First-principles data

| crystal | symmetry | system | method | remark | result | experiment |
|---|---|---|---|---|---|---|
| Ir2PtAl3 | P4/mmm | at the lattice parameters of Co2PtAl3 | mBEEF | - | density of states within about 0.2 eV of the Fermi level 0.190 states/eV per atom | - |
| CoPtAl2 | R3 | - | HISS | - | calculated band gap 0.00 eV | - |
| CdTe | R-3m | - | mTASK | - | electron effective mass 0.19 m_e | CdTe (F-43m): electron mass = 0.11 m_e (298 K) |
| FeSi-type PtAl | - | [110] axis strained by +1.5%, remaining dimensions unchanged | MEAM (force field) | - | energy relative to the unstrained cell 2.956 meV/atom; uniaxial stress, positive in tension 4.176 GPa | - |
| Ti2Hf2O7 | C2/m | on the lattice of Lu2Hf2O7 | LAK | - | magnetic moment 0.18 μB/atom | - |
| Ba4Mg3Cu | P4/mmm | - | DFT (r2SCAN) | - | calculated band gap 0.00 eV | - |
| Ta3CrAl2C2 | P3m1 | +1% biaxial strain parallel to (0001) | DFT (PBEsol) | - | density of states within about 0.2 eV of the Fermi level 0.425 states/eV per atom; energy relative to the unstrained cell 3.078 meV/atom; mean in-plane stress, positive in tension 3.540 GPa | - |
| Pt3Cu5 | P4mm | - | SevenNet-l3i5 (machine-learned potential) | - | volume 13.4 Å³/atom | - |
| Mo7RhNi2 | P3m1 | - | PET-OMat-S (machine-learned potential) | - | volume 14.8 Å³/atom | - |
| NiSn8 | P-62m | - | hybrid DFT (HSE06) | - | calculated band gap 0.00 eV | - |
| ZnO | F-43m | +1.12% shear strain between [110] and [001] | PET-MAD-S 1.6 (machine-learned potential) | - | energy relative to the unstrained cell 0.358 meV/atom; shear stress 0.816 GPa | - |
| Ga5P2AsSb2 | I-4m2 | at the lattice parameters of In5P2AsSb2 | DFT (PBEsol) | - | shear modulus (Hill average) 26.57 GPa; Young's modulus (Hill average) 54.48 GPa; elastic constant C11 55.15 GPa; elastic constant C12 -0.78 GPa; elastic constant C13 3.40 GPa; elastic constant C33 49.70 GPa | - |
| Pd7AgCuSn3 | Imm2 | - | MACE-MPA-0 (machine-learned potential) | - | formation energy -0.40 eV/atom | - |
| La3AsS | P2_1/m | - | r²SCAN+SOC | doubtful: it includes the strain energy of another functional's geometry | formation energy -1.63 eV/atom | - |
| Co2Pt2PdNi | P4mm | +1.5% biaxial strain parallel to (001) | DFT (r2SCAN) | - | magnetic moment 1.04 μB/atom | - |
| C18H12N6NiS4 | P-1 | pressure: 1 GPa | r²SCAN+D3(BJ) | - | lattice constant a 7.165 Å; lattice constant b 8.726 Å; lattice constant c 9.095 Å; density 1.748 g/cm³; mean distance to the nearest neighbour 1.208 Å; shortest distance from C to its first shell of neighbours 1.078 Å | - |
| TaNb3As4Se4 | C2 | pressure: 5 GPa | DFT (r2SCAN) | - | density of states within about 0.4 eV of the Fermi level 0.544 states/eV per atom | - |
| AuLi8 | I4/mmm | - | PET-MAD-S 1.6 (machine-learned potential) | without LO-TO splitting | highest zone-center phonon 371 cm-1 | - |
| RhSn2 | Fm-3m | - | vdW-DF3-opt2 | - | lowest optical phonon at the zone centre (negative if imaginary) 139.6 cm⁻¹ | - |
| Cs3SF | Pm-3m | - | DFT-LDA | without LO-TO splitting | highest zone-center phonon 242 cm-1 | - |
| Ni3Al3Si | R-3m | - | DFT (r2SCAN) | - | bulk modulus 162 GPa | - |
| Cs2Na2HgSb2 | R-3m | - | PET-MAD-S 1.6 (machine-learned potential) | - | lowest optical phonon at the zone centre (negative if imaginary) 17.72 cm⁻¹ | - |
| Ba2TlPCl2 | P-6m2 | -1.5% uniaxial strain along [1-100] | MACE-MPA-0 (machine-learned potential) | - | volume 36.0 Å³/atom | - |
| chalcopyrite ZnSnP2 | I-42d | (110) biaxial strain, ε∥ = +3%, ε⊥ = 0 | SG4 | - | energy relative to the unstrained cell 20.43 meV/atom; mean in-plane stress, positive in tension 4.708 GPa | - |